Simulation summary

Sr2CoO2Br2 (I4/mmm)
functional: HSE06+D3(BJ)
electronic density of states near the Fermi level (within about 0.4 eV): 0.000 states/eV per atom
largest single-site spin moment (m_max): 2.635 μB

NbW₃S₂Se₆ (Imm2), neutral Se on the S site (Se_S), cell size N_atoms = 24
functional: DFT (LDA)
electronic density of states near the Fermi level (within about 0.4 eV): 0.338 states/eV per atom

Mn₂FeCoN₄ (I4̄), Cd substitutional on Co (Cd_Co), 1 in every 4 substituted
functional: hybrid DFT (HSE06)
electronic density of states near the Fermi level (within about 0.4 eV): 0.262 states/eV per atom

ZrTaNbN (P4/nmm)
functional: hybrid DFT (HSE06)
electronic density of states near the Fermi level (within about 0.4 eV): 0.482 states/eV per atom
ΔH_mix relative to ZrNb₂N (P4/nmm) and ZrTa₂N (P4/nmm): -4.605 meV atom⁻¹

B2 IrAl, Sc substitutional on Ir (Sc_Ir), Sc doping level: 12.5%
functional: DFT (PBEsol)
electronic density of states near the Fermi level (within about 0.4 eV): 0.451 states/eV per atom

Al₈C₃N₄ (R3̄m)
functional: v2-sregTM
electronic density of states near the Fermi level (within about 0.4 eV): 0.087 states/eV per atom

SrMg₄Ga₂ (Cmmm)
functional: DFT (r2SCAN)
electronic density of states near the Fermi level (within about 0.4 eV): 0.376 states/eV per atom

TaIrCo (P6₃/mmc), Nb substitutional on Ta (Nb_Ta), Nb doping level: 16.7%
functional: HISS
electronic density of states near the Fermi level (within about 0.4 eV): 0.450 states/eV per atom

pyrite-type IrO₂, As substitutional on Ir (As_Ir), 1 in every 16 substituted
functional: hybrid DFT (HSE06)
electronic density of states near the Fermi level (within about 0.4 eV): 0.416 states/eV per atom

MgAu₈Al₂ (P1̄), Si substitutional on Al (Si_Al), 1 in every 6 substituted
functional: DFT (r2SCAN)
electronic density of states near the Fermi level (within about 0.4 eV): 0.231 states/eV per atom

PdAl₃ (Pnma)
functional: SCAN+rVV10
electronic density of states near the Fermi level (within about 0.4 eV): 0.272 states/eV per atom

Ti₅TaC₅ (P1̄), neutral Ta on the Ti site (Ta_Ti) (site 2 of 3), cell size N_atoms = 33
functional: WC
remark: doubtful: the average over energy may be far from the value at the Fermi level itself, and can even change the other way
electronic density of states near the Fermi level (within about 0.4 eV): 0.367 states/eV per atom

Hf₅TiN₅ (C2/m), neutral N vacancy (V_N) (site 1 of 3), cell size N_atoms = 33
functional: DFT (PBEsol)
electronic density of states near the Fermi level (within about 0.4 eV): 0.408 states/eV per atom

Ni6ZnSn (P-6m2), Fe substituting for Ni (site 2 of 2), 1 in 18
functional: DFT (PBEsol)
electronic density of states near the Fermi level (within about 0.4 eV): 1.042 states/eV per atom
spin polarization near the Fermi level: -22.74 %
largest single-site spin moment (m_max): 2.713 μB

MgHfBi (I4/mmm)
functional: AM05
electronic density of states near the Fermi level (within about 0.4 eV): 0.460 states/eV per atom

La3Zn2Ga (P4/mmm), Li substituting for Zn, 1 in 8
functional: r²SCAN+SOC
electronic density of states near the Fermi level (within about 0.4 eV): 0.867 states/eV per atom

RbBi₂ (Fd3̄m)
functional: DFT (PBEsol)
remark: doubtful: the k-mesh, or the interpolation on it, may be too coarse
electronic density of states near the Fermi level (within about 0.4 eV): 0.298 states/eV per atom

TaMn₂S₆, Se substitutional on S (Se_S) (next to 2 Mn and 1 Ta) in a sheet, 1 in every 18 substituted
functional: BEEF-vdW
electronic density of states near the Fermi level (within about 0.4 eV): 0.372 states/eV per atom
spin polarization near the Fermi level: -54.81 %
total magnetic moment per cell: 15.24 μB
largest single-site spin moment (m_max): 2.642 μB

Zr2TiC2 (C2/m), neutral Ti vacancy, 30-atom cell
functional: hybrid DFT (HSE06)
electronic density of states near the Fermi level (within about 0.4 eV): 0.366 states/eV per atom

Ta₄CoAl (P4/mcc), neutral Co on the Al site (Co_Al), cell size N_atoms = 24
functional: hybrid DFT (HSE06)
electronic density of states near the Fermi level (within about 0.4 eV): 0.637 states/eV per atom

BaPdGa (P2₁3)
functional: hybrid DFT (HSE06)
electronic density of states near the Fermi level (within about 0.4 eV): 0.567 states/eV per atom

ScCo₄Al₈ (I4/mmm), neutral Co vacancy (V_Co), cell size N_atoms = 26
functional: hybrid DFT (HSE06)
electronic density of states near the Fermi level (within about 0.4 eV): 0.349 states/eV per atom

V₆CrGe (Pm3̄), neutral Cr vacancy (Vac_Cr), cell size N_atoms = 32
functional: AM05
electronic density of states near the Fermi level (within about 0.4 eV): 1.036 states/eV per atom

Ba₂Sr₂Cu (P4/mmm), neutral Cu vacancy (V_Cu), cell size N_atoms = 30
functional: hybrid DFT (HSE06)
electronic density of states near the Fermi level (within about 0.4 eV): 0.965 states/eV per atom

InAu₂Sb (Pm), neutral Au vacancy (V_Au) (next to 2 Au, 4 In and 2 Sb), cell size N_atoms = 32
functional: r²SCAN+SOC
electronic density of states near the Fermi level (within about 0.4 eV): 0.385 states/eV per atom

Lu5Sn3 (P63/mcm), Ti substituting for Lu (8-fold site), 5% Ti
functional: DFT (r2SCAN)
electronic density of states near the Fermi level (within about 0.4 eV): 0.473 states/eV per atom
spin polarization near the Fermi level: 9.20 %
total magnetic moment per cell: 2.905 μB
largest single-site spin moment (m_max): 1.265 μB

Sc₅Sb₄Bi (Immm), Sn substitutional on Sb (Sn_Sb) (site 2 of 2), Sn doping level: 25%
functional: DFT (r2SCAN)
electronic density of states near the Fermi level (within about 0.4 eV): 0.296 states/eV per atom

LaYRu4 (F-43m), Co substituting for Ru, 1 in 16
functional: HSE12s
electronic density of states near the Fermi level (within about 0.4 eV): 0.583 states/eV per atom
spin polarization near the Fermi level: -30.10 %
largest single-site spin moment (m_max): 2.165 μB

YAuSi (P6₃/mmc), neutral Y vacancy (V_Y), cell size N_atoms = 24
functional: DFT (PBEsol)
electronic density of states near the Fermi level (within about 0.4 eV): 0.515 states/eV per atom

ordered Sn₀.₁₂₅Ge₀.₈₇₅ (C2/m), Tl substitutional on Sn (Tl_Sn), 1 in every 4 substituted
functional: hybrid DFT (HSE06)
electronic density of states near the Fermi level (within about 0.4 eV): 0.118 states/eV per atom

PdPtSb₂ (P3̄m1), neutral Pd on the Sb site (Pd_Sb), cell size N_atoms = 36
functional: DFT (r2SCAN)
electronic density of states near the Fermi level (within about 0.4 eV): 0.475 states/eV per atom

ordered Hf₀.₅Zr₀.₅Cu₃ (Pmm2), Fe substitutional on Cu (Fe_Cu) (site 3 of 4), 1 in every 24 substituted
functional: optB88-vdW
electronic density of states near the Fermi level (within about 0.4 eV): 0.528 states/eV per atom